Computed values

Crystal  System  Theory  Remark  E(0/-1) − EV in terms of the 4H-SiC valence band edge [eV]  E(0/-2) − EV in terms of the 4H-SiC valence band edge [eV]  E(-1/-2) − EV in terms of the 4H-SiC valence band edge [eV]
S-decorated V_O near the interface of SiO2 on the polar faces of 4H-polytype SiC  0.7 Å into a-SiO2 from interface 2, SiO2/4H-SiC(000-1) (C face)  HSE06 hybrid DFT  one site in one model; one charge is only metastable; this method missed its lab check  4.26  4.01  3.75